First-principles data

interstitial H near the interface of SiO2 on the polar faces of 4H-SiC, SiO2/4H-SiC(000-1) C-face interface 2, 3.1 Å into the amorphous SiO2, neighbours 1 O at q = +1 and 1 O at q = -1 by TASK (remark: one site in one model; its rebonding leaves an atom further out short of a bond; the H stays a proton, with its electrons on the stack's own atoms; the same calculation in HSE06 missed its lab check) → Fermi level above the 4H-SiC VBM at which charge states 0 and -1 have equal formation energy 1.57 eV